| formula | symmetry | case | functional | remark | result | lab value |
|---|---|---|---|---|---|---|
| the reaction HCHO* → HCO* + H* on Ru(0001) precovered with 1.3 cod per nm² | - | 1.59 nm² cell, cod: 1,5-cyclooctadiene | harmonic transition-state theory on optB88-vdW//rev-vdW-DF2 | the same calculation in rev-vdW-DF2 missed its lab check on clean surfaces' barriers; any barrier to entering the layer is left out | log10 of the unblocked reaction probability per gas-surface encounter at 300 °C (no blocking by the layer) 0.0 | - |
| bare (101̄0)-oriented β-Si₃N₄ surface | - | C atom (in C6H6N; bonded to H and 2 C, and to Si of the surface) of reacted aniline (split into C6H6N (on Si) and H (on N)), at a coverage of 0.76/nm² | HSE06 ΔSCF on r2SCAN+rVV10 geometries | its lab check passed, but had no case like this; other products may be lower; less sure, as electrons probably drifted into a level that the hole pulls down | binding energy E_b of the carbon 1s level with respect to the vacuum level of the surface without adsorbates (calibrated to one measured line) 291.60 eV | - |
| SiC (carborundum) | F4̄3m | Si-site Ga at the 30° C-core Shockley partial, Burgers vector 1/6⟨112⟩, line along ⟨110⟩, glide plane (111), core structure: glide set, with its core atoms paired along the line, one defect per 12.3 Å of line | r²SCAN | this method missed its lab check in Si | defect–dislocation binding energy for q = -1, positive for attraction 0.45 eV; defect–dislocation binding energy for q = 0, positive for attraction 0.87 eV | - |
| aqueous cleavage of the Si-B bond of SiF3-BH3⁻ (a cluster model of boron-doped silicon) by HF | - | with 3 extra explicit water molecules and 1 M etchant, via an associative route | r2SCAN-D4/SMD//B3LYP-D4 | this method missed its lab check | Gibbs free energy of the reactant complex relative to the separated reactants at 25 °C 28.0 kJ/mol; free-energy difference at 25 °C (first intermediate, an adduct, minus separated reactants) 72.5 kJ/mol; relative free energy of the second transition structure (H transfer) at 25 °C, with the sum of the isolated reactants set to zero 108.9 kJ/mol; Gibbs free energy of the second intermediate (adduct) relative to the separated reactants at 25 °C -15.1 kJ/mol; free energy at 25 °C of the third activated complex (cleavage of the Si-B bond) with the separated reactants taken as zero 13.9 kJ/mol; G(product complex) − G(separated reactants) at 25 °C -59.2 kJ/mol | - |
| zircon-type hafnium(IV) silicate | - | Sn at the Hf position (Sn_Hf), charge: -1 e, spin state: S = 1/2, approximate point group: -42m (D_2d) | PBEsol on HSE06 geometries | this charge is never the stable one | spin population summed over all Hf atoms 0.02 electrons; spin population summed over all O atoms 0.54 electrons; spin population summed over all Si atoms 0.03 electrons; spin population summed over all Sn atoms 0.40 electrons | - |
| Mo_Zn-doped Zn₂SnO₄ (P₄₁₂₂) at 6.25% site fraction, 1.5×10²¹ Mo/cm³ | - | ordered neutral dopants, site CN = 6 (O neighbors), undoped-host lattice (r2SCAN), w/o SOC | r²SCAN | not checked against measurements | E_F − E_CBM 1.329 eV | - |
| the aqueous cleavage of the Si-O bond of SiF3-OAl(OH)2(H2O) (a cluster model of a silicate of Al) by OH⁻ | - | 3 further explicit waters, etchant at 1 mol/L, associative path | LC-ωPBE-D3(BJ)/SMD//B3LYP-D4 | this method missed its lab check; the change with temperature is unreliable; rough, as its top isn't a saddle; the metal has fewer neighbors than in many solids, so may react far more easily than its film; the metal may hold too few waters; forms with a further bridge, which can be much lower, were left out | common logarithm of the transition-state theory (TST) rate per bond per second in 1 molar etchant at 80 °C 7.7 | - |
| MgO | Fm-3m | Au on Mg's site, charge +3 | r²SCAN | such values missed their lab check | initial-state chemical shift of the O 1s binding energy with respect to the defect-free host, averaged over 6 atoms located 2.0 Å from the center of the defect 3.28 eV | - |
| PbZr₀.₅Ti₀.₅O₃(001) thin-film capacitor (polar tetragonal P4mm phase) with Ni-terminated NiAl(001) electrodes at zero bias (short circuit) | - | 17 cation planes thick, ending in (Zr,Ti)O2, ordered alloy, CsCl-type NiAl strained to fit the film, abrupt single-domain model, at the interface that the polarization points toward | r2SCAN+rVV10 | not checked against measurements | areal number density of film Ti to electrode Al contacts 3.1 per nm²; minimum distance between Ti in the film and Al in the electrode 3.19 angstrom; interatomic distance averaged over Ti(film)···Al(electrode) contacts 3.19 angstrom | - |
| zinc-blende ZnSe | - | Fe at the Zn position (Fe_Zn), ground-state structure at each charge state q | r²SCAN | not checked against measurements | E(0/1+) - E_VBM 0.43 eV; pressure coefficient of the (+1/0) transition level relative to the valence band maximum -16 meV/GPa; pressure coefficient of the (+1/0) transition level relative to the conduction band, as depth below the CBM 82 meV/GPa | ZnSe (F-43m): defect level above the valence band 1.25 eV (for Fe, donor (0/+), substitutional on cation site) |
| substitutional P on the C sublattice with added H, close to the interface of SiO₂ on 4H-SiC(112̄0) | - | 2.1 Å deep in the 4H-SiC, measured from interface 1 | HISS | one site in one model; a metastable level in HSE06; the same calculation in HSE06 missed its lab check | ε(-1/-2) − E_VBM, 4H-SiC 3.31 eV | - |
| wurtzite GaN | P63mc | Fe on Ga's site next to In on Ga's site, charge 0, spin 5/2, about Cs symmetry, nucleus: Ga with 4 N at 1.94 to 1.95 Å, 3.15 Å from the atom with the most spin, mean of 2 alike | PBEsol on HSE06 geometries | the isotropic part lacks core polarization | ⁶⁹Ga isotropic hyperfine coupling 10.0 MHz; b(⁶⁹Ga) (axial hf term, A∥ = a + 2b) 1.19 MHz | - |
| hydroxylated monoclinic HfO2(-111), with 2.3 terminal OH and 2.3 bridging OH per nm² | - | band of the torsion of OH bonded to Hf (one mode per cell) at the reacting site before the step O-H* + O-MoO2Cl* → (O)2MoO2* + HCl (earlier: MoO2Cl2 binds at O-H and loses Cl as HCl), 1.3 nm² cell | r2SCAN+rVV10 | other bonds also changed, which the equation doesn't show | share of the assigned vibration in the band 72 % | - |
| pristine Pt(111) | - | ordered monolayer of the carboxylic acid C12H22O2 (R-COOH → RCOO* + ½ H2, R = undec-10-enyl), molecules packed at 3.75 per nm², 1 to a cell | optB88-vdW on rev-vdW-DF2 geometries | not checked against measurements; noisy by about 0.05 eV | work function Φ of the uncoated substrate 6.00 eV | - |
| the aqueous cleavage of the Si-Si bond of SiF-Si at a corner of a ten-atom cage cut from silicon and capped with H, as on a (111) face (a cluster model of silicon) by water (helped by NH3) | - | 3 further explicit waters, etchant at 1 mol/L, associative path | PBE0-D3(BJ)/SMD//B3LYP-D4 | this method missed its lab check | activation free energy at 25 °C (largest rise from the reactants or any earlier minimum) 47.7 kJ/mol; common logarithm of the transition-state theory (TST) rate per bond per second in 1 molar etchant at 25 °C 4.4 | - |
| Hf(NEtMe)4 adsorbed on bare rutile SnO2(110) | - | molecular adsorption, coverage 0.58 nm⁻² | ωB97M-V//r2SCAN+rVV10 | not checked against measurements; partly dissociated, with a bond stretched by over 18%; depends on the slab's thickness; at best metastable, as a reacted form is lower in r2SCAN+rVV10 | adsorption energy, negative when adsorption is favourable -3.96 eV | - |
| ZnO | P63mc | Na on Zn's site at the threading edge (a-type) dislocation, Burgers vector 1/3⟨11-20⟩, line along [0001], glide plane (1-100), core structure: 8 ring, one defect per 10.4 Å of line | HSE06 on r2SCAN geometries | not checked against measurements | equilibrium charge state q at the dislocation core for E_F = E_VBM + E_g/2 -1 e; equilibrium charge state q in the bulk for E_F = E_VBM + E_g/2 -1 e; Fermi level above the bulk VBM at which the defect at the core changes between charge states 0 and -1 0.66 eV | - |
| alpha-Al2O3 | R-3c | Zn on Al's site next to Zr on Al's site, charge +1, spin 1/2, about C1 symmetry, nucleus: Zr with 6 O at 1.96 to 2.19 Å, part of the defect, 4.28 Å from the atom with the most spin | PBEsol on HSE06 geometries | - | e²qQ/h (⁹¹Zr) -32.6 MHz; integrated spin magnetization in the atom's Voronoi volume -0.001 electrons | - |
| Ni(tmeda)(C2H5)Cl adsorbed on Al-terminated NiAl(100) | - | tmeda: tetramethylethylenediamine | RPBE//rev-vdW-DF2 | the same calculation in rev-vdW-DF2 missed its lab check; a bond is so stretched that an adsorbate may be little more than its pieces; a pose with a barely broken bond is lower; some starts fell apart, so it may be short-lived | energy of formation from Ni(s), CH₄(g), NH₃(g), HCl(g) and H₂(g) 8.29 eV | - |
| amorphous In-Ga-Zn-O (In:Ga:Zn = 2:1:2) | - | O atom (neighbours Ga at 1.88 Å (which has 4 O), In at 2.06 Å (4 O), In at 2.23 Å (6 O); 1.68 Å from the defect) at an O vacancy (charge +2; the missing O was bonded to 1 In, 1 Ga and 1 Zn; nearest metals Ga at 1.9 Å, Zn at 2.0 Å, In at 2.6 Å, Ga at 3.3 Å and Ga at 3.3 Å) | r²SCAN | such values missed their lab check; a learned potential made the glass; includes a lasting rearrangement of the glass | nuclear quadrupole coupling constant C_Q of ¹⁷O 4.76 MHz; asymmetry η_Q of the quadrupole coupling tensor 0.24 | - |
| near-interface V_O–H complex for SiO₂ on strain-relaxed Si₀.₂₅Ge₀.₇₅(001) | - | 0.0 Å into the a-SiO₂ from interface 1 | HSE06 | one site in one model; not checked against measurements | passivation energy referenced to molecular H₂ (negative = exothermic, E_F at mid-gap of Si₀.₂₅Ge₀.₇₅) 0.93 eV | - |
| PtAl2 | Fm-3m | Ge migration by the vacancy mechanism, on Al's site, paired with a vacancy of Al | optB86b-vdW on r2SCAN geometries | not checked against measurements; activation energies built on it missed their lab check | 3D migration barrier 1.11 eV; E_saddle,max (solute hops) − E_min (solute–vacancy pair) 1.11 eV | - |
| Mo(CH₂CHCHCH₂)₃(ads) → Mo(CH₂CHCHCH₂)₂(CH₂CHCHCH)(ads) + H(ads) on Mo(110) at a NH precoverage of 9.1 nm⁻² | - | surface cell area 1.75 nm² | r2SCAN+rVV10//rev-vdW-DF2 | the same calculation in rev-vdW-DF2 missed its lab check on clean surfaces' barriers; the layer has a lower arrangement that the search missed; the barrier may be too low, as DFT didn't follow the whole path; it binds differently on the clean surface | coverage-induced shift of the transition-state energy from its clean-surface value, both relative to the gas phase 6.39 eV | - |
| antiparallel bilayer of GaSe-type InS on ZrSe2 sliding from AbC AccA to AbC BaaB stacking | - | bottom-up stacking notation, uppercase anions, strained into a commensurate 1×1 cell | r2SCAN+rVV10 | not checked against measurements | sliding barrier height leaving AbC AccA stacking 21.70 meV per unit cell; energy barrier per interface area for sliding out of AbC AccA stacking 1.713 meV/Å²; activation energy for interlayer sliding from AbC BaaB stacking 9.21 meV per unit cell; theoretical interfacial shear strength for sliding out of AbC AccA stacking 344 MPa | - |